First-principles data

## Ti2CP (space group P63/mmc)
r²SCAN results
volume: 12.6 Å³/atom

## FeTaNb2Se10 (space group Pm)
r2SCAN+rVV10 results
remark: the magnetic order is undecided
net moment: 0.17 μB/atom

## PbZrO4 (space group P2/c)
r²SCAN results
calculated least direct gap: 2.43 eV

## monoclinic MgRuO$_4$ (space group #13), hydrogen in an interstitial position (H$_\text{i}$)
r²SCAN results
binding energy of one added H atom: 1.57 eV
volume that one added H atom takes up: 1.8 Å³
change of the cell's net moment with one H atom added: 1 μB

## Zn2NBr (space group Pnma)
r2SCAN+rVV10 results
bulk modulus: 69 GPa

## trigonal SrCa$_2$O$_3$ (space group #164), neutral oxygen vacancy (V$_\text{O}$)
r2SCAN with the RPA's correction results
energy of a vacancy of the most electronegative element with the RPA's correction: 7.24 eV

## triclinic SrMg$_7$Al$_8$O$_8$N$_8$ (space group #1), spin polarisation off
HSE06 results
calculated band gap: 4.07 eV

## (0001) trigonal K$_3$V$_3$O$_8$ surface (space group #164)
r2SCAN+rVV10 results
remark: the crystal distorts in a learned potential
semilocal electron affinity: 3.40 eV
semilocal ionisation energy: 4.15 eV